First-principles data

TiTe3 (P4/mmm), +2% biaxial strain in the (110) plane | SevenNet-l3i5 (machine-learned potential) | volume: 28.2 Å³/atom
ZrCrP (Pnma) | r²SCAN+rVV10 | volume: 15.3 Å³/atom
SnPt2Se6 (C2/m), +1% uniaxial strain along [010] | TASK | computed band gap: 0.89 eV
NbMoW5 (Cm), +3% biaxial strain in the (001) plane | r²SCAN | lattice constant a: 8.042 Å | lattice constant b: 4.641 Å | lattice constant c: 6.833 Å | density: 15.70 g/cm³ | mean distance to the nearest neighbour: 2.672 Å | shortest distance from Nb to its first shell of neighbours: 2.704 Å